Computed values

- NbNiRuGa [I-4m2]: DFT-r2SCAN Ga 4s electron count per atom (filled states) 1.1, occupied Ga 4s band centre relative to E_F -7.72 eV, Ga 4p electron count per atom (filled states) 2.4, occupied Ga 4p band centre relative to E_F -3.76 eV
- CaAlAs [Pnma]: DFT-r2SCAN Al 3p electron count per atom (filled states) 2.3, As 4s electron count per atom (filled states) 1.6, occupied As 4s band centre relative to E_F -11.58 eV, As 4p electron count per atom (filled states) 4.4, occupied As 4p band centre relative to E_F -3.23 eV
- Mg5In [P-62m]: DFT-r2SCAN In 5s electron count per atom (filled states) 1.7, occupied In 5s band centre relative to E_F -5.87 eV, In 5p electron count per atom (filled states) 3.7, occupied In 5p band centre relative to E_F -2.85 eV
- KVSbI6 [P312]: r2SCAN+U+rVV10 K 3p electron count per atom (filled states) 6.0, K 3p-band center vs. VBM (occupied states) -13.61 eV, V 3d electron count per atom (filled states) 3.7, V 3d-band center vs. VBM (occupied states) -0.88 eV, Sb 5s electron count per atom (filled states) 2.0, Sb 5s-band center vs. VBM (occupied states) -8.45 eV
- Sc2PtGa [P21/m]: DFT-r2SCAN Ga 4p electron count per atom (filled states) 2.7, occupied Ga 4p band centre relative to E_F -2.30 eV
- BaCu2Ge2O7 [Pnma]: r2SCAN+U Ba 5p electron count per atom (filled states) 5.9, Ba 5p-band center vs. VBM (occupied states) -10.73 eV, Cu 3d electron count per atom (filled states) 9.2, Cu 3d-band center vs. VBM (occupied states) -3.27 eV, Ge 4s electron count per atom (filled states) 0.5, Ge 4s-band center vs. VBM (occupied states) -7.30 eV
- Au8Al2Sn [C2/m]: DFT-r2SCAN Au 5d electron count per atom (filled states) 9.7, occupied Au 5d band centre relative to E_F -5.06 eV, Al 3p electron count per atom (filled states) 2.5, occupied Al 3p band centre relative to E_F -4.70 eV, Sn 5s electron count per atom (filled states) 1.7, occupied Sn 5s band centre relative to E_F -7.27 eV
- ScCoSn4 [I4/mcm]: DFT-r2SCAN Sc 3d electron count per atom (filled states) 1.9, occupied Sc 3d band centre relative to E_F -1.98 eV, Co 3d electron count per atom (filled states) 8.0, occupied Co 3d band centre relative to E_F -1.76 eV, Sn 5s electron count per atom (filled states) 1.5, occupied Sn 5s band centre relative to E_F -7.28 eV
- La3BiO7 [Cmcm]: DFT-r2SCAN La 5d electron count per atom (filled states) 1.1, La 5d-band center vs. VBM (occupied states) -1.99 eV, La 4f electron count per atom (filled states) 0.2, La 4f-band center vs. VBM (occupied states) -1.04 eV, Bi 6s electron count per atom (filled states) 1.0, Bi 6s-band center vs. VBM (occupied states) -8.60 eV
- Cs2MnI2Br4 [I4/mmm]: r2SCAN+U+rVV10 Cs 5p electron count per atom (filled states) 6.0, Cs 5p-band center vs. VBM (occupied states) -7.40 eV, Mn 3d electron count per atom (filled states) 5.2, Mn 3d-band center vs. VBM (occupied states) -4.18 eV, I 5p electron count per atom (filled states) 5.3, I 5p-band center vs. VBM (occupied states) -1.32 eV
- Co2SiO4 [Fd-3m]: r2SCAN+U Co 3d electron count per atom (filled states) 7.2, Co 3d-band center vs. VBM (occupied states) -2.91 eV, Si 3p electron count per atom (filled states) 0.9, Si 3p-band center vs. VBM (occupied states) -5.53 eV, O 2p electron count per atom (filled states) 5.2, O 2p-band center vs. VBM (occupied states) -3.99 eV
- Y2MnTe4 [Fd-3m]: r2SCAN+rVV10 Y 4d electron count per atom (filled states) 1.8, Mn 3d electron count per atom (filled states) 5.3, Mn 3d-band center vs. VBM (occupied states) -3.29 eV, Te 5s electron count per atom (filled states) 1.7, Te 5s-band center vs. VBM (occupied states) -10.47 eV, Te 5p electron count per atom (filled states) 4.7
- AuSbAs [P213]: DFT-r2SCAN As 4s electron count per atom (filled states) 1.8, occupied As 4s band centre relative to E_F -11.00 eV, As 4p electron count per atom (filled states) 3.6, occupied As 4p band centre relative to E_F -3.47 eV
- Sc2Ga3Si2 [C2/m]: DFT-r2SCAN Si 3p electron count per atom (filled states) 3.0, occupied Si 3p band centre relative to E_F -3.97 eV
- K2HgUI6 [R3]: r2SCAN+U K 3p electron count per atom (filled states) 6.0, K 3p-band center vs. VBM (occupied states) -13.45 eV, Hg 5d electron count per atom (filled states) 10, Hg 5d-band center vs. VBM (occupied states) -4.44 eV, U 6d electron count per atom (filled states) 2.4, U 5f electron count per atom (filled states) 2.8
- LaPd2As2 [P4/nmm]: DFT-r2SCAN La 5d electron count per atom (filled states) 2.1, occupied La 5d band centre relative to E_F -2.81 eV, La 4f electron count per atom (filled states) 0.2, occupied La 4f band centre relative to E_F -1.97 eV, Pd 4d electron count per atom (filled states) 9.2, occupied Pd 4d band centre relative to E_F -3.61 eV
- MgCd2TeO6 [P21/c]: DFT-r2SCAN Cd 4d electron count per atom (filled states) 9.9, Cd 4d-band center vs. VBM (occupied states) -6.26 eV, Te 5s electron count per atom (filled states) 0.7, Te 5s-band center vs. VBM (occupied states) -9.36 eV, Te 5p electron count per atom (filled states) 1.2, Te 5p-band center vs. VBM (occupied states) -5.23 eV
- La2Cu2O5 [P-1]: r2SCAN+U O 2p electron count per atom (filled states) 4.9, O 2p-band center vs. VBM (occupied states) -2.63 eV
- MnRe2O8 [C2/m]: r2SCAN+U+rVV10 Mn 3d electron count per atom (filled states) 5.1, Mn 3d-band center vs. VBM (occupied states) -1.85 eV, Re 5d electron count per atom (filled states) 3.9, Re 5d-band center vs. VBM (occupied states) -5.68 eV, O 2p electron count per atom (filled states) 4.7, O 2p-band center vs. VBM (occupied states) -3.53 eV
- Sc2AuGa [Fm-3m]: DFT-r2SCAN Ga 4p electron count per atom (filled states) 2.8, occupied Ga 4p band centre relative to E_F -2.39 eV
- UCuGe [P-6m2]: DFT-r2SCAN Ge 4s electron count per atom (filled states) 1.3, occupied Ge 4s band centre relative to E_F -8.77 eV, Ge 4p electron count per atom (filled states) 3.1, occupied Ge 4p band centre relative to E_F -2.58 eV
- TiRuPtGa [I-4m2]: DFT-r2SCAN Ti 3d electron count per atom (filled states) 2.8, occupied Ti 3d band centre relative to E_F -2.76 eV, Ru 4d electron count per atom (filled states) 7.5, occupied Ru 4d band centre relative to E_F -2.41 eV, Pt 5d electron count per atom (filled states) 8.9, occupied Pt 5d band centre relative to E_F -4.41 eV
- Hf9Mo4As [P63/mmc]: DFT-r2SCAN As 4p electron count per atom (filled states) 3.8, occupied As 4p band centre relative to E_F -4.43 eV
- Ca8Cr3N8 [C2/m]: DFT-r2SCAN Cr 3d electron count per atom (filled states) 4.7, occupied Cr 3d band centre relative to E_F -3.40 eV, N 2p electron count per atom (filled states) 4.4, occupied N 2p band centre relative to E_F -4.03 eV